HSE06+BSE gives Rb2TaSBr5 (I4mm) (on the lattice of Cs2TaSBr5) an Eb (lowest direct exciton) of 1.555 eV. r2SCAN gives CuGeAsTe (R3m) an average volume per atom of 24.6 A^3/atom. PBEsol predicts that Nb4B2SnP (P-6m2) has a min. optical phonon freq. at Γ (imag. as negative) of 91.77 cm⁻¹, a phonon-induced electrical resistivity parallel to the basal plane at room temperature of 22.43 uOhm cm, a phonon contribution to the c-axis resistivity at room temperature of 22.28 uOhm cm, an electron-phonon coupling constant λ of 0.253 and a mean free path le of conduction electrons at room temperature of 8.916 nm. PET-MAD-S 1.6 (machine-learned potential) gives Be4CdTe5 (I-4m2) a ΔEf of -0.47 eV per atom.